First-principles data

r²SCAN run on amorphous indium gallium oxide with an atomic In:Ga ratio of 2:1, O atom (bonded to 2 In and 1 Ga at 1.84 to 2.10 Å), defect-free quenched configuration #4 (remark: such values missed their lab check; a learned potential made the glass) finished: C_Q(¹⁷O) = 6.08 MHz, asymmetry parameter η of the electric field gradient tensor = 0.76
r²SCAN run on amorphous gallium zinc oxide with an atomic Ga:Zn ratio of 2:1, O atom (bonded to 3 Ga at 1.86 to 1.92 Å), defect-free quenched configuration #5 (remark: such values missed their lab check; a learned potential made the glass) finished: C_Q(¹⁷O) = 5.27 MHz, asymmetry parameter η of the electric field gradient tensor = 0.37
r²SCAN run on amorphous In-Ga-Zn oxide (In:Ga:Zn = 2:1:3), O atom (bonded to 2 Ga and 2 Zn at 1.84 to 2.14 Å), defect-free, quenched sample 7 (remark: such values missed their lab check; a learned potential made the glass; the sign means little, as η is near 1) finished: C_Q(¹⁷O) = -2.73 MHz, asymmetry parameter η of the electric field gradient tensor = 0.93
r²SCAN run on amorphous In-Zn oxide (In:Zn = 1:2), O atom (bonded to 2 In and 2 Zn; to 2 In and 1 Zn without the defect; 3.90 Å from the defect) at an O vacancy holding two H (charge 0; as two H on metals; the missing O was bonded to 2 In and 1 Zn; nearest metals Zn at 1.8 Å, In at 1.9 Å, In at 2.4 Å, In at 3.1 Å and Zn at 3.6 Å) (remark: such values missed their lab check; a learned potential made the glass) finished: C_Q(¹⁷O) = 2.86 MHz, asymmetry parameter η of the electric field gradient tensor = 0.82
r²SCAN run on amorphous In-Ga-Zn oxide (In:Ga:Zn = 2:1:2), O atom (bonded to 2 In and 2 Zn at 1.89 to 2.15 Å), defect-free, quenched sample 6 (remark: such values missed their lab check; a learned potential made the glass) finished: C_Q(¹⁷O) = 2.31 MHz, asymmetry parameter η of the electric field gradient tensor = 0.55
LAK on r2SCAN geometries run on amorphous indium gallium oxide with an atomic In:Ga ratio of 1:1, O atom (bonded to 3 In; 2.74 Å from the defect) at an O vacancy with one H 3.4 Å away (charge -1; as H on metal; the missing O was bonded to 3 In and 1 Ga; the metals nearest to the vacant site are In at 1.5 Å, In at 2.0 Å, Ga at 2.2 Å, In at 3.3 Å and Ga at 3.6 Å) (remark: such values missed their lab check; a learned potential made the glass; metals trap two of the electrons, and in HSE06 such forms are almost never as stable as charge +1) finished: C_Q(¹⁷O) = 4.52 MHz
HSE06 on r2SCAN geometries run on amorphous Ga-Zn oxide (Ga:Zn = 1:2), O atom (bonded to 4 Zn; 2.77 Å from the defect) at an O vacancy holding one H (charge +1; as H on metal; the missing O was bonded to 1 Ga and 3 Zn; nearest metals Ga at 1.7 Å, Zn at 2.2 Å, Zn at 2.3 Å, Zn at 2.6 Å and Zn at 3.4 Å) (remark: such values missed their lab check; a learned potential made the glass) finished: C_Q(¹⁷O) = -1.84 MHz
LAK on r2SCAN geometries run on amorphous In-Ga oxide (In:Ga = 1:5), O atom (bonded to 1 In and 2 Ga; 3.37 Å from the defect) at an O vacancy (charge 0; the missing O was bonded to 1 In and 2 Ga; nearest metals Ga at 1.6 Å, Ga at 2.1 Å, In at 2.2 Å, Ga at 3.0 Å and Ga at 3.3 Å) (remark: such values missed their lab check; a learned potential made the glass) finished: C_Q(¹⁷O) = 4.65 MHz
r²SCAN run on amorphous-phase Ga2O3, O atom (bonded to 3 Ga; 2.78 Å from the defect) at an O vacancy (charge 0; the missing O was bonded to 3 Ga; nearest metals Ga at 1.4 Å, Ga at 1.8 Å, Ga at 2.2 Å, Ga at 2.8 Å and Ga at 3.0 Å) (remark: such values missed their lab check; a learned potential made the glass) finished: C_Q(¹⁷O) = 5.06 MHz, asymmetry parameter η of the electric field gradient tensor = 0.32
HSE06 on r2SCAN geometries run on amorphous gallium zinc oxide with an atomic Ga:Zn ratio of 1:1, O atom (bonded to 2 Ga and 2 Zn; to 2 Ga and 1 Zn without the defect; 3.11 Å from the defect) at interstitial H (charge -1; as a hydroxyl; nearest metals Zn at 2.2 Å, Zn at 2.4 Å, Ga at 2.5 Å, Ga at 3.0 Å and Ga at 3.0 Å) (remark: such values missed their lab check; a learned potential made the glass; metals trap two of the electrons; includes a lasting rearrangement of the glass) finished: C_Q(¹⁷O) = -3.33 MHz
LAK on r2SCAN geometries run on amorphous InGaZnO4 of low density (5.24 g/cm³), O atom (bonded to 2 Ga and 1 Zn; 2.99 Å from the defect) at an O vacancy holding two H (charge 0; as two H on metals; the missing O was bonded to 1 In, 1 Ga and 1 Zn; nearest metals Ga at 1.7 Å, Zn at 2.0 Å, In at 2.6 Å, Zn at 3.0 Å and In at 3.6 Å) (remark: such values missed their lab check; a learned potential made the glass; includes a lasting rearrangement of the glass) finished: C_Q(¹⁷O) = 4.54 MHz
LAK on r2SCAN geometries run on amorphous indium zinc oxide with an atomic In:Zn ratio of 5:1, O atom (bonded to 4 In; 1.95 Å from the defect) at interstitial H (charge +1; as a hydroxyl; nearest metals In at 2.6 Å, In at 2.8 Å, In at 2.9 Å, In at 2.9 Å and In at 3.1 Å) (remark: such values missed their lab check; a learned potential made the glass) finished: C_Q(¹⁷O) = 1.66 MHz
HSE06 on r2SCAN geometries run on amorphous-phase In2O3, O atom (bonded to 4 In at 2.12 to 2.27 Å), defect-free quenched configuration #5 (remark: such values missed their lab check; a learned potential made the glass) finished: C_Q(¹⁷O) = -1.48 MHz
HSE06 on r2SCAN geometries run on amorphous In-Ga oxide (In:Ga = 1:2), O atom (bonded to 2 Ga; to 1 In and 2 Ga without the defect; 1.37 Å from the defect) at interstitial H (charge -1; as a hydroxyl; nearest metals Ga at 2.4 Å, Ga at 2.4 Å, Ga at 2.5 Å, Ga at 2.7 Å and In at 2.9 Å) (remark: such values missed their lab check; a learned potential made the glass; metals trap two of the electrons, and in HSE06 such forms are almost never as stable as charge +1; includes a lasting rearrangement of the glass) finished: C_Q(¹⁷O) = -4.62 MHz
HSE06 on r2SCAN geometries run on amorphous In-Ga-Zn oxide (In:Ga:Zn = 5:1:3), O atom (bonded to 4 In; 3.19 Å from the defect) at an O vacancy (charge 0; the missing O was bonded to 2 In and 2 Zn; nearest metals Zn at 1.6 Å, Zn at 1.7 Å, In at 2.0 Å, In at 2.3 Å and Ga at 3.3 Å) (remark: such values missed their lab check; a learned potential made the glass; the structure isn't a minimum in HSE06) finished: C_Q(¹⁷O) = 2.86 MHz
HSE06 on r2SCAN geometries run on amorphous In-Ga-Zn-O (In:Ga:Zn = 3:2:1), O atom (bonded to 2 In and 2 Zn; to 3 In and 2 Zn without the defect; 2.58 Å from the defect) at an O vacancy holding two H (charge +2; as one H on metal and a hydroxyl; the missing O was bonded to 1 In, 1 Ga and 1 Zn; nearest metals Zn at 1.9 Å, Ga at 1.9 Å, In at 2.3 Å, Ga at 3.3 Å and In at 3.7 Å) (remark: such values missed their lab check; a learned potential made the glass) finished: C_Q(¹⁷O) = -1.47 MHz
LAK on r2SCAN geometries run on amorphous In-Ga-Zn-O (In:Ga:Zn = 3:1:1), O atom (bonded to 3 In; 3.93 Å from the defect) at interstitial H (charge -1; as a hydroxyl; nearest metals In at 2.6 Å, Zn at 2.8 Å, In at 2.8 Å, In at 2.9 Å and In at 3.0 Å) (remark: such values missed their lab check; a learned potential made the glass; it may ionize in a larger cell; metals trap two of the electrons, and in HSE06 such forms are almost never as stable as charge +1; includes a lasting rearrangement of the glass) finished: C_Q(¹⁷O) = 4.71 MHz
HSE06 on r2SCAN geometries run on amorphous In-Ga-Zn oxide (In:Ga:Zn = 2:3:1), O atom (bonded to 1 In and 3 Ga at 1.88 to 2.30 Å), defect-free, quenched sample 5 (remark: such values missed their lab check; a learned potential made the glass) finished: C_Q(¹⁷O) = -2.20 MHz
HSE06 on r2SCAN geometries run on amorphous In-Ga-Zn-O (In:Ga:Zn = 1:4:1), O atom (bonded to 3 Ga; 2.78 Å from the defect) at an O vacancy (charge 0; the missing O was bonded to 2 Ga and 1 Zn; nearest metals Zn at 1.3 Å, Ga at 1.5 Å, Ga at 2.9 Å, Ga at 3.2 Å and Ga at 3.3 Å) (remark: such values missed their lab check; a learned potential made the glass) finished: C_Q(¹⁷O) = 6.21 MHz
r²SCAN run on amorphous In-Zn oxide (In:Zn = 1:5), O atom (bonded to 4 Zn; 3.88 Å from the defect) at two interstitial H from a split H2 (charge 0; as one H on metal and a hydroxyl; the metals nearest to either H are Zn at 1.6 Å, Zn at 2.4 Å, Zn at 2.5 Å, In at 2.6 Å and In at 2.7 Å) (remark: such values missed their lab check; a learned potential made the glass; includes a lasting rearrangement of the glass) finished: C_Q(¹⁷O) = 2.22 MHz, asymmetry parameter η of the electric field gradient tensor = 0.47
r²SCAN run on amorphous In-Ga-Zn oxide (In:Ga:Zn = 5:1:6), O atom (of a hydroxyl; neighbours In at 2.19 Å (which has 5 O), In at 2.19 Å (6 O), In at 2.25 Å (5 O); H at 0.969 Å; 0.97 Å from the defect) at interstitial H (charge +1; as a hydroxyl; nearest metals In at 2.5 Å, In at 2.6 Å, In at 2.7 Å, Ga at 2.7 Å and Zn at 3.0 Å) (remark: such values missed their lab check; a learned potential made the glass) finished: C_Q(¹⁷O) = -5.80 MHz, asymmetry parameter η of the electric field gradient tensor = 0.44
r²SCAN run on amorphous indium zinc oxide with an atomic In:Zn ratio of 2:1, O atom (bonded to 4 In; 3.41 Å from the defect) at an O vacancy holding two H (charge 0; as two H on metals; the missing O was bonded to 4 In; nearest metals In at 1.9 Å, In at 2.1 Å, In at 2.4 Å, In at 2.6 Å and In at 3.4 Å) (remark: such values missed their lab check; a learned potential made the glass) finished: C_Q(¹⁷O) = -2.07 MHz, asymmetry parameter η of the electric field gradient tensor = 0.71
HSE06 on r2SCAN geometries run on amorphous indium gallium oxide with an atomic In:Ga ratio of 3:1, O atom (bonded to 4 In; 2.60 Å from the defect) at an O vacancy with one H 3.2 Å away (charge -1; as H on metal; the missing O was bonded to 4 In; the metals nearest to the vacant site are In at 1.8 Å, In at 1.8 Å, In at 2.4 Å, In at 3.8 Å and In at 3.8 Å) (remark: such values missed their lab check; a learned potential made the glass; metals trap two of the electrons, and in HSE06 such forms are almost never as stable as charge +1) finished: C_Q(¹⁷O) = -1.80 MHz
r²SCAN run on amorphous indium zinc oxide with an atomic In:Zn ratio of 1:1, O atom (bonded to 2 In and 2 Zn; 3.62 Å from the defect) at an O vacancy with one H 2.0 Å away (charge -1; as H on metal; the missing O was bonded to 3 In and 1 Zn; the metals nearest to the vacant site are Zn at 1.5 Å, In at 2.0 Å, In at 2.3 Å, In at 2.8 Å and In at 3.0 Å) (remark: such values missed their lab check; a learned potential made the glass; it may ionize in a larger cell; metals trap two of the electrons, and in HSE06 such forms are almost never as stable as charge +1) finished: C_Q(¹⁷O) = 4.31 MHz, asymmetry parameter η of the electric field gradient tensor = 0.29